First-principles data

Sc2HfPd3Ge3 (Amm2) / PET-OMat-S (machine-learned potential) / shear modulus (VRH average) 52.13 GPa / Hill-averaged Young's modulus 137.5 GPa / Poisson's ratio (Voigt–Reuss–Hill average) 0.319 / longitudinal sound velocity v_l (polycrystalline) 4.781 km s⁻¹ / transverse sound velocity v_t of the polycrystalline aggregate 2.467 km s⁻¹ / elastic Debye temperature θ_D 317.6 K
WH (P-3m1), Ta substituting for W, 1 in 18 / r²SCAN / density of states N(E) averaged over approximately E_F ± 0.4 eV 0.372 states/eV per atom
La2Pd3RuGe4 (P-4m2), neutral La vacancy, 30-atom cell / DFT-LDA / density of states N(E) averaged over approximately E_F ± 0.4 eV 0.506 states/eV per atom
WTiO4, (110) surface slab, film thickness ca. 7 Å, Miller indices {100} referred to the underlying tetragonal lattice / WC (remark: doubtful) / E_vac − E_F 4.63 eV
K2PuCl6 (C2/m), (110) surface, 5.9 Å film / HSE / ionization potential 8.28 eV
TiMn2 (Fd-3m) / PBEsol+DMFT / largest long-lived d-shell local moment in the paramagnetic state 0.751 μB / max. d-shell μ_inst 2.167 μB
rhombohedral CaFe2BiO6 (R3, #146) / HSEsol / highest spin moment of any atom 3.919 μB
(110)-oriented orthorhombic HfZrCoNi surface (Amm2, #38), d_slab = 7.6 Å / GGA-PBEsol / surface energy σ 2.02 J/m2
Cr3MoB4 (Cm) / PET-OMat-S (machine-learned potential) / transverse sound velocity v_t of the polycrystalline aggregate 5.182 km s⁻¹ / elastic Debye temperature θ_D 823.0 K
monoclinic Ge7C5 (Cm, #8) / GFN1-xTB (tight binding) / density of states N(E) averaged over approximately E_F ± 0.4 eV 0.116 states/eV per atom
(111)-oriented cubic Hf2Co6B surface (Fm-3m, #225), d_slab = 12.9 Å / r²SCAN / net spin moment 0.47 μ_B/atom
orthorhombic TiAl3Co2Cu4 (Amm2, #38) / r²SCAN / net spin moment 0.13 μ_B/atom
monoclinic LaFe4Al8 (C2/m, #12), gallium on the aluminum site (10-fold site), 1 of 16 replaced / GGA-PBEsol / density of states N(E) averaged over approximately E_F ± 0.4 eV 0.624 states/eV per atom / spin polarization P close to the Fermi level -32.00 % / net spin magnetic moment per cell 11.24 μB / highest spin moment of any atom 1.555 μB
(110)-oriented tetragonal La2AgCu surface (P4/mmm, #123), d_slab = 7.9 Å / HISS / E_vac − E_F 2.97 eV
(010)-oriented monoclinic Mg2HfO4 surface (C2/m, #12), d_slab = 8.2 Å / HSE / calculated minimum direct energy gap 3.190 eV
trigonal Li2TiF6 (P-31m, #162) / DFT-LDA / bulk modulus B_0 81 GPa
rock-salt PuTe, lutetium on the plutonium site, 1 of 16 replaced / HISS / net spin magnetic moment per cell 79.73 μB / highest spin moment of any atom 4.965 μB
SrCoGe2 (R-3m) / GGA-PBEsol / density of states N(E) averaged over approximately E_F ± 0.2 eV 0.755 states/eV per atom / average electron speed at the Fermi level 3.252 10⁵ m/s / spin polarization P close to the Fermi level -20.57 % / highest spin moment of any atom 0.354 μB
orthorhombic Ca2Rh4AlSi3 (C222, #21), antimony on the silicon site (4-fold site), 1 of 9 replaced / GGA-PBEsol (remark: doubtful: it relaxed to a cell whose proportions differ from the given one's by over 8%) / substitution energy E_sub 0.53 eV
tetragonal MnNi3Sn8 (P422, #89) / BEEF-vdW / density of states N(E) averaged over approximately E_F ± 0.4 eV 0.557 states/eV per atom / spin polarization P close to the Fermi level -15.30 % / highest spin moment of any atom 3.076 μB
tetragonal Ti6C2N (P42/mnm, #136) / GGA-PBEsol / formation enthalpy -0.97 eV atom⁻¹
orthorhombic ordered Sn0.5Si0.125Ge0.375 (Pmm2, #25), neutral germanium vacancy (next to 2 Ge and 2 Sn), 32-atom supercell / TM / density of states N(E) averaged over approximately E_F ± 0.4 eV 0.235 states/eV per atom
orthorhombic InGaZnO4 (Cmcm, #63), lead on the gallium site, 1 of 4 replaced / HSE (remark: doubtful) / calculated largest energy gap near the Fermi level 1.440 eV; vs experiment: undoped InGaZnO4 (phase not stated): band gap = 3.4 eV
monoclinic Sn3Ge3Si (Cm, #8), indium on the tin site (site 5 of 6), 1 of 18 replaced / HSE / substitution energy E_sub 0.20 eV